the gas-phase protolysis ScBr3 + CH3C(O)OH → Sc(CH3C(O)O)Br2 + HBr was studied in ωB97X-D3(BJ), where its Sc-Br distance (reacting bond in the first reactant) equals 2.41 Å, its Sc-Br Mayer bond order (reacting bond in the first reactant) equals 1.12, its Hirshfeld charge on the Sc in the first reactant equals 0.59 e, its H-O distance (reacting bond in the second reactant) equals 0.97 Å and its H-O Mayer bond order (reacting bond in the second reactant) equals 0.95. the reaction CH2OH* → HCHO* + H* on Rh(100) was studied in harmonic transition-state theory on optB88-vdW//rev-vdW-DF2 (remark: the same calculation in rev-vdW-DF2 missed its lab check on barriers), where its log10 of the forward rate constant in s⁻¹ (200 °C) equals 8.3, its log10 of the forward rate constant in s⁻¹ (300 °C) equals 9.1, its log10 of the forward rate constant in s⁻¹ (400 °C) equals 9.7 and its log10 of the backward rate constant in s⁻¹ (300 °C, per site at unit coverages) equals 4.3. The F_O-Sr_La complex in rhombohedral perovskite AlLaO₃ (charge 0, atom: F with 2 Al at 2.01 to 2.02 Å, 1 Sr at 2.54 Å and 3 La at 2.75 to 2.91 Å, part of the defect) was studied in PBEsol ΔSCF on r²SCAN geometries (remark: such values missed their lab check, which had only other elements), where its core-level F 1s binding-energy shift (relative to F on O's site at charge +1) equals -0.20 eV. the gas-phase oxidative addition of H₂S to Rh(Me-amd)(CO) to give RhH(Me-amd)(SH)(CO) (Me-amd: N,N'-dimethylacetamidinate) was studied in PW6B95-D3(BJ)//ωB97X-D3(BJ) (remark: the same calculation in ωB97M-V missed its lab check on activation energies), where its transition-state enthalpy at 298 K (relative to the separated reactants, singlet path, step 2 of 2) equals -100.5 kJ/mol. the vapor-phase elimination of atomic Cl from ZnCl(OAc) to give Zn(OAc) was studied in CCSD(T)//ωB97X-D3(BJ) (remark: not checked against measurements), where its bond dissociation energy at 0 K equals 4.51 eV. Within r²SCAN+rVV10//rev-vdW-DF2, atomic O on F-precovered Ir(211) (12.8 F/nm²) (1.09 nm² cell) (remark: the same calculation in rev-vdW-DF2 missed its lab check on clean surfaces; the layer rearranges into a higher form than its reference, and a lower one may exist) is found to have a formation energy (against H2O(g) and H2(g)) of 0.98 eV and a change in adsorption energy from the clean surface (positive if weaker) of 1.21 eV. CH₂CHCHO(a) → CH₂CHCO(a) + H(a) on the Ni(111) facet was studied in harmonic transition-state theory on rev-vdW-DF2 (remark: this method missed its lab check on barriers), where its log10 of the forward rate constant in s⁻¹ (200 °C) equals 9.4, its log10 of the forward rate constant in s⁻¹ (300 °C) equals 10.1, its log10 of the forward rate constant in s⁻¹ (400 °C) equals 10.6, its log10 of the backward rate constant in s⁻¹ (300 °C, per site at unit coverages) equals 8.5 and its log10 of the reaction probability per collision from the gas (300 °C) equals 0.0. Within r²SCAN+rVV10, wurtzite Al₀.₆₇Sc₀.₃₃N doped with 16.7% Y on the cation sites ((0001) film at +2% biaxial strain, one quasi-random Al24Sc16Y8N48 cell, uniform polarization reversal through the layered hexagonal structure) is found to have a spontaneous polarization (half the charge switched along c) of 72.8 μC/cm², a mean travel of the anions relative to the cations of 0.728 Å and an effective charge of an anion over its travel of -3.16 e.